At the DFT (r2SCAN) level, Ti3Mn4P4 [#71] shows a Curie Weiss temperature of 309 K.
At the r²SCAN shifted to the HSE06 gap level, BaSr3Np2N6 [#12] shows an onset of direct absorption at 10 per μm of 2.34 eV.
At the r²SCAN + spin-orbit coupling level, K3HgMn2Cl9 [#164] shows an orbital moments (spins along c, Mn) of 0.004 μB and an orbital moments (spins along a, Mn) of 0.004 μB.
According to r²SCAN + spin-orbit coupling, Fe2Pt [#194] has an orbital moments (spins along c, Pt) of 0.073 μB and an orbital moments (spins along a, Pt) of 0.085 μB.